Simulation summary

r2SCAN meta-GGA gives ZrGeSSe3 (space group Cmc21) (remark: doubtful: it includes the strain energy of another functional's geometry) a heat of formation of -0.94 eV atom⁻¹.
r2SCAN+rVV10 gives Ba2AgO4 (space group I4/mmm) (remark: doubtful: it includes the strain energy of another functional's geometry) a heat of formation of -1.89 eV atom⁻¹.
r2SCAN meta-GGA predicts that Sr₄Pd₈In₃Ga (space group Fmm2) has a heat of formation of -0.71 eV atom⁻¹.
r2SCAN meta-GGA predicts that Ba₃SrNi₂H₈ (space group Amm2) has a heat of formation of -0.43 eV atom⁻¹.
HSE06 hybrid DFT predicts that TiPt₅ (space group Cmmm) (remark: doubtful: it includes the strain energy of another functional's geometry) has a heat of formation of -0.73 eV atom⁻¹.
r2SCAN meta-GGA gives a free-standing 2D crystal of TaMoS₄ (space group Pmma) (1 monolayer) (remark: doubtful: it includes the strain energy of another functional's geometry) a heat of formation of -1.08 eV atom⁻¹.
HSE06 hybrid DFT gives Si3C2Ge (space group Cm) (remark: doubtful: it includes the strain energy of another functional's geometry) a heat of formation of 0.33 eV atom⁻¹.
mBEEF gives HfH₂Se₂ (space group C2/m) (remark: doubtful: it includes the strain energy of another functional's geometry) a heat of formation of -0.85 eV atom⁻¹.